First-principles data

[PBEsol on r2SCAN geometries] NiSi (space group Pnma), Cr on Si's site, rich limits set by the pure elements or spontaneous vacancies, ignoring other compounds (remark: not checked against measurements): Cr impurity formation energy in the Ni-rich limit, referenced to bulk Cr = 1.20 eV, Cr impurity formation energy in the Si-rich limit, referenced to bulk Cr = 2.39 eV
[optB86b-vdW on r2SCAN geometries] WSi2 (space group I4/mmm, No. 139), Nb_W center (remark: not checked against measurements; may not be converged with the cell's size): Nb impurity formation energy, referenced to bulk Nb and bulk W = -0.52 eV